formula	symmetry	system	functional	net magnetic moment μ [Bohr magnetons per atom]
CoAg	R-3m	(10-10) surface, 6.3 Å film	PBE	0.9
Co<sub>2</sub>Ni(0001) surface	#164	film thickness 6.0 Å	vdW-DF2	1.3